DFT results

At the HSE level, P_In defect near the interface between Al<sub>2</sub>O<sub>3</sub> and In-terminated InP(001) (0.9 Å into the InP from interface 1, the upper cation-terminated (001) face of InP against Al2O3, at a site bonded to 2 O + 2 P) (remark: one site in one model; a charge may be bound only by the small cell; this method missed its lab check) shows a 115In isotropic hyperfine interaction at the main spin-bearing atom, charge state +1 of 6008.6 MHz.